According to HSE06 on r²SCAN geometries, a Zn atom (bonded to 4 O at 1.96 to 2.03 Å) in amorphous InGaZnO4 with a low mass density of 5.53 g cm⁻³ (no defects, quench #5) (remark: such values missed their lab check; a learned potential made the glass) has a quadrupole coupling C_Q of ⁶⁷Zn of 14.7 MHz.